Simulation summary

When F solute at the (11-24)[1-100] symmetrical tilt grain boundary in hcp Ru (one solute atom per 0.65 nm²) is calculated with DFT (r2SCAN) (remark: this method missed its lab check), the impurity segregation energy from substitutional solution in bulk ruthenium, energetically most favourable site (negative if bound) is -1.88 eV. We ran DFT (r2SCAN) on Zr at the coincidence interface of Ru(0001) with N-terminated TiN(111) (substituting on the most open Ru site, one solute atom per 1.01 nm², matched at 16:13 surface cells, rotated by 13.9°, TiN strained by 0.3% and 0.3%) (remark: not checked against measurements; an idealized interface, with no sites tried inside the TiN) and found that its segregation energy relative to a substitutional site in bulk Ru (negative = favorable segregation) is -0.19 eV.